Calculated properties

reduced-density amorphous InGaZnO$_{4}$ (ρ = 4.75 g cm⁻³), O atom (bonded to 2 Ga and 1 Zn; 3.38 Å from the defect) at an O vacancy (charge 0; the missing O was bonded to 3 In; nearest metals In at 1.8 Å, In at 1.9 Å, In at 2.3 Å, Ga at 3.2 Å and Zn at 3.6 Å) | HSE06 on r2SCAN geometries (remark: such values missed their lab check; a learned potential made the glass) | ¹⁷O NMR quadrupolar coupling parameter C_Q 5.85 MHz